First-principles data

Within r2SCAN, PtAl2 (Fm-3m) (fluorite-type structure, in tension along [211], other stresses relaxed) is found to have a d(Al–Al) (most elongated Al–Al bond, tensile strain ε = 0%) of 2.949 Å, a d(Al–Al) (most elongated Al–Al bond, tensile strain ε = 1%) of 2.978 Å, a d(Al–Al) (most elongated Al–Al bond, tensile strain ε = 2.5%) of 3.024 Å, a d(Al–Al) (most elongated Al–Al bond, tensile strain ε = 5%) of 3.119 Å and a d(Al–Al) (most elongated Al–Al bond, tensile strain ε = 6.2%) of 3.194 Å.
Within r2SCAN, Hg substituting for Al at the Σ9 (221)[1-10] symmetric tilt grain boundary in fcc Al (one Hg atom per 0.48 nm² of boundary, pulled along its normal at 0 K with the lateral lattice held, 80-site bicrystal 5.6 Å across at its narrowest with boundaries 14 Å apart, strain counted from the clean bicrystal's length) (remark: a rearranged structure's, as it gave way in part first, so it may depend much on the loading steps) is found to have a length of the Al–Al bond that lengthens most under the load, at the highest stress of 4.46 Å, a largest empty-sphere radius at the maximum stress, measured to nuclear centers of 2.6 Å and a largest lateral slip between neighbouring atoms at the highest stress of 1.1 Å.